Calculated properties

LiMnO4·3H2O in P6_3mc / r²SCAN+rVV10 / modulus of rigidity 17 GPa / E 43 GPa
CsCuO in I4/mmm / DFT (r2SCAN) / modulus of rigidity 10 GPa / E 26 GPa